Calculated properties

Within r2SCAN+rVV10, Ba2CuAg3O4 (C2/m) (remark: doubtful: it includes the strain energy of another functional's geometry) is found to have an alloy formation enthalpy from the I41/amd parent compounds BaAg2O2 and BaCu2O2 of -3.007 meV/atom.
Ba2Cu3AgO4 (C2/m) was studied in PBEsol, where its alloy formation enthalpy from the I41/amd parent compounds BaAg2O2 and BaCu2O2 equals -3.435 meV/atom.